Crystal	System	Functional	Remark	ΔG°(25 °C) [kJ/mol]
aqueous conversion of [Mn(C2H4NO2)(OH)(H2O)3] (distorted octahedral, sextet, ligand bound by 1 amine N and 1 carboxyl O) to [Mn(C2H4NO2)(OH)(H2O)2] (trigonal bipyramidal, sextet, ligand bound by 1 amine N and 1 carboxyl O)	balanced by liquid water; ligand, in any protonation state: glycinate	r2SCAN-D4/SMD//B3LYP-D4 with no outer waters	not checked against measurements	-2.9
aqueous conversion of [Sn(C2O4)2(H2O)2] (octahedral, singlet, ligand bound by 4 carboxyl O) to [Sn(C2HO4)(C2O4)(OH)(H2O)2] (octahedral, singlet, ligand bound by 3 carboxyl O, protonated at carboxyl O)	balanced by liquid water; ligand, in any protonation state: oxalate	ωB97M-V/SMD//B3LYP-D4 with 12 explicit outer waters and a learned potential's vibrations	not checked against measurements; unsure by about 10 kJ/mol	15.0
aqueous conversion of [Sc(C6H5O7)(OH)(H2O)3]⁻ (capped trigonal prismatic, singlet, ligand bound by 1 alcohol OH and 2 carboxyl O, protonated at coordinated alcohol O) to [Sc(C6H5O7)(OH)(H2O)3]⁻ (capped octahedral, singlet, ligand bound by 1 alcohol OH and 2 carboxyl O, protonated at coordinated alcohol O)	ligand, in any protonation state: citrate	ωB97M-V/SMD//B3LYP-D4 with 12 explicit outer waters and a learned potential's vibrations	not checked against measurements; unsure by about 10 kJ/mol	5.0
aqueous conversion of [Ge(H2PO4)2(OH)3]⁻ (trigonal bipyramidal, singlet, ligand bound by 2 phosphoryl O, protonated at phosphoryl O ×4) to [Ge(HPO4)(H2PO4)(OH)2]⁻ (tetrahedral, singlet, ligand bound by 2 phosphoryl O, protonated at phosphoryl O ×3)	balanced by liquid water; ligand, in any protonation state: phosphate	r2SCAN-D4/SMD//B3LYP-D4 with no outer waters	not checked against measurements	-4.5
aqueous conversion of [Hf(C5H7NO4)(OH)2(H2O)2] (distorted pentagonal bipyramidal, singlet, ligand bound by 1 amine N and 2 carboxyl O) to [Hf(C5H7NO4)(OH)2(H2O)] (octahedral, singlet, ligand bound by 1 amine N and 2 carboxyl O)	balanced by liquid water; ligand, in any protonation state: L-glutamate	ωB97M-V/SMD//B3LYP-D4 with no outer waters	not checked against measurements	-2.0
the aqueous conversion of [La(H3SiO4)2(H2O)6]⁺ (square antiprismatic, singlet, ligand bound by 2 O, protonated at O ×6) to [La(H3SiO4)2(H2O)4]⁺ (octahedral, singlet, ligand bound by 2 O, protonated at O ×6)	balanced by liquid water; ligand, in any protonation state: silicate	PBE0-D3(BJ)/SMD//B3LYP-D4 with no outer waters	not checked against measurements	12.0
aqueous conversion of [Bi(H3SiO4)2(H2O)3]⁺ (square pyramidal, singlet, ligand bound by 2 O, protonated at O ×6) to [Bi(H3SiO4)2(H2O)4]⁺ (octahedral, singlet, ligand bound by 2 O, protonated at O ×6)	balanced by liquid water; ligand, in any protonation state: silicate	ωB97M-V/SMD//B3LYP-D4 with 12 explicit outer waters and a learned potential's vibrations	not checked against measurements; unsure by about 10 kJ/mol; a structure keeps a stray imaginary mode	1.0
aqueous conversion of [Fe(C2H8N2)3]³⁺ (octahedral, doublet, ligand bound by 6 amine N) to [Fe(C2H8N2)2(C2H9N2)(OH)]³⁺ (octahedral, doublet, ligand bound by 5 amine N, protonated at amine N)	balanced by liquid water; ligand, in any protonation state: ethylenediamine	PBE0-D3(BJ)/SMD//B3LYP-D4 with no outer waters	not checked against measurements	30.5
aqueous conversion of [Y(C5H7O2)(OH)(H2O)5]⁺ (square antiprismatic, singlet, ligand bound by 2 carbonyl O) to [Y(C5H7O2)(OH)(H2O)3]⁺ (octahedral, singlet, ligand bound by 2 carbonyl O)	balanced by liquid water; ligand, in any protonation state: acetylacetonate	r2SCAN-D4/SMD//B3LYP-D4 with no outer waters	not checked against measurements	12.5
aqueous conversion of [Cu(C10H8N2)(H2O)2]⁺ (distorted tetrahedral, singlet, ligand bound by 2 ring N) to [Cu(C10H8N2)(H2O)]⁺ (trigonal planar, singlet, ligand bound by 2 ring N)	balanced by liquid water; ligand, in any protonation state: 2,2′-bipyridine	LC-ωPBE-D3(BJ)/SMD//B3LYP-D4 with no outer waters	not checked against measurements	-8.6
the aqueous conversion of [Bi(C2H8N2)(OH)(H2O)4]²⁺ (pentagonal bipyramidal, singlet, ligand bound by 2 amine N) to [Bi(C2H8N2)(OH)(H2O)3]²⁺ (octahedral, singlet, ligand bound by 2 amine N)	balanced by liquid water; ligand, in any protonation state: ethylenediamine	ωB97M-V/SMD//B3LYP-D4 with 12 explicit outer waters and a learned potential's vibrations	not checked against measurements; unsure by about 10 kJ/mol	1.0
aqueous conversion of [Rh(C3H2O4)(H2O)4]⁺ (octahedral, singlet, ligand bound by 2 carboxyl O) to [Rh(C3H3O4)(OH)(H2O)4]⁺ (octahedral, singlet, ligand bound by 1 carboxyl O, protonated at carboxyl O)	balanced by liquid water; ligand, in any protonation state: malonate	ωB97M-V/SMD//B3LYP-D4 with no outer waters	not checked against measurements	23.2
aqueous conversion of [Mg(C2H3O2)(OH)(H2O)4] (octahedral, singlet, ligand bound by 1 carboxyl O) to [Mg(C2H3O2)(OH)(H2O)3] (octahedral, singlet, ligand bound by 2 carboxyl O)	balanced by liquid water; ligand, in any protonation state: acetate	ωB97M-V/SMD//B3LYP-D4 with no outer waters	not checked against measurements	-3.0
aqueous conversion of [In(C2HO4)(H2O)5]²⁺ (octahedral, singlet, ligand bound by 1 carboxyl O, protonated at carboxyl O) to [In(C2HO4)(H2O)6]²⁺ (pentagonal bipyramidal, singlet, ligand bound by 1 carboxyl O, protonated at carboxyl O)	balanced by liquid water; ligand, in any protonation state: oxalate	LC-ωPBE-D3(BJ)/SMD//B3LYP-D4 with no outer waters	not checked against measurements	26.6